DFT results

When MgNi6Ga8 [R-3] is calculated with PBEsol (remark: without LO-TO splitting), the maximum zone-center phonon frequency (no LO-TO splitting) is 363 cm-1.
We ran PET-OMat-S (machine-learned potential) on Co7Mn3 [P4/mmm] (remark: not the ground state; without LO-TO splitting) and found that its maximum zone-center phonon frequency (no LO-TO splitting) is 255 cm-1.
When GePtSi2Zr2 [Pmn2_1] is calculated with PET-OMat-S (machine-learned potential) (remark: without LO-TO splitting), the maximum zone-center phonon frequency (no LO-TO splitting) is 340 cm-1.
When AlGaZn2Zr2 [P-6m2] is calculated with PET-MAD-S 1.6 (machine-learned potential) (remark: without LO-TO splitting), the maximum zone-center phonon frequency (no LO-TO splitting) is 349 cm-1.